DFT results

r²SCAN run on LaGa2 in Fd-3m, cubic finished: DOS within ~0.2 eV of EF = 0.516 states/eV per atom, shear modulus (VRH average) = 42.32 GPa, VRH Young's modulus = 105.9 GPa, elastic stiffness constant C11 = 142.1 GPa, elastic stiffness constant C12 = 35.28 GPa, elastic stiffness constant C44 = 36.20 GPa
r²SCAN run on Sn2Ge3C in Cm finished: DOS within ~0.2 eV of EF = 0.046 states/eV per atom
r²SCAN run on PtPdHgIn in Pmmm, at 12 GPa finished: DOS within ~0.2 eV of EF = 0.393 states/eV per atom, Fermi velocity averaged over the Fermi surface = 7.347 10⁵ m/s
r²SCAN run on CaAuGa6 in P4/mmm, +1.5% biaxial strain in the (001) plane (remark: doubtful: the k-mesh, or the interpolation on it, may be too coarse) finished: DOS within ~0.2 eV of EF = 0.293 states/eV per atom
PBEsol+SOC run on TaPd7 in I4/mmm, tetragonal finished: DOS within ~0.2 eV of EF = 0.489 states/eV per atom
LDA run on Nb2Co2Al in Immm finished: DOS within ~0.2 eV of EF = 1.021 states/eV per atom
r²SCAN run on SrMg2Ag in Cmcm, orthorhombic (remark: doubtful: the k-mesh, or the interpolation on it, may be too coarse) finished: DOS within ~0.2 eV of EF = 0.507 states/eV per atom
HISS run on NiCo4Ge2 in R-3m, +0.75% biaxial strain in the (0001) plane finished: DOS within ~0.2 eV of EF = 0.290 states/eV per atom, spin polarization near EF = -19.79 %, largest single-site spin moment (m_max) = 1.856 Bohr magnetons
rMS-RPBEl run on HfAu4 in I4/mmm finished: DOS within ~0.2 eV of EF = 0.344 states/eV per atom
r²SCAN run on NbGe in Immm, orthorhombic, under uniaxial strain of +1.5% in the [100] direction, other dimensions fixed finished: DOS within ~0.2 eV of EF = 0.268 states/eV per atom, Fermi velocity averaged over the Fermi surface = 3.483 10⁵ m/s, strain energy per atom = 2.143 meV atom⁻¹, uniaxial stress (+ tensile, − compressive) = 2.816 GPa
rev-vdW-DF2 run on LiHgBi in Cmcm finished: DOS within ~0.2 eV of EF = 0.444 states/eV per atom
r²SCAN run on Hf2Ge in I4/mcm, tetragonal, under uniaxial strain of +1.5% in the [110] direction finished: DOS within ~0.2 eV of EF = 0.375 states/eV per atom, strain energy per atom = 2.972 meV atom⁻¹, uniaxial stress (+ tensile, − compressive) = 3.177 GPa
PBEsol run on PdAs2O6 in P-31m, trigonal, +0.5% biaxial strain parallel to (10-10) finished: DOS within ~0.2 eV of EF = 0.441 states/eV per atom, strain energy per atom = 0.340 meV atom⁻¹, mean in-plane normal stress in the tension-positive convention = 1.177 GPa
HSE06 run on D03 Fe3Si, under uniaxial strain of -1.5% in the [111] direction finished: DOS within ~0.2 eV of EF = 0.253 states/eV per atom, spin polarization near EF = -6.89 %, largest single-site spin moment (m_max) = 2.938 Bohr magnetons [measured: unstrained Fe3Si (DO3, Fm-3m): ordered moment 2.2 μB (for Fe, B site)]
r²SCAN run on VSe in P6_3/mmc, hexagonal, -2% biaxial strain parallel to (0001) (remark: not the ground state; doubtful: the average over energy may be far from the value at the Fermi level itself, and can even change the other way) finished: DOS within ~0.2 eV of EF = 0.079 states/eV per atom
LAK run on TaAu5 in P4/mmm, tetragonal, under uniaxial strain of -0.75% in the [100] direction finished: DOS within ~0.2 eV of EF = 0.412 states/eV per atom